V_O + 2 H near the amorphous SiO$_{2}$/amorphous InGaZnO$_{4}$ interface, model 2, d$_{int}$ = 0.5 Å (in a-SiO$_{2}$, from interface #2) | r2SCAN (remark: one site in one model; includes a wider rearrangement of the stack; the passivant doesn't stay bonded at the defect; not checked against measurements) | binding energy (positive if bound) relative to 2 separate atoms of interstitial H 5.0 Å into the amorphous SiO2 (Fermi level at the VBM of amorphous InGaZnO4) 0.80 eV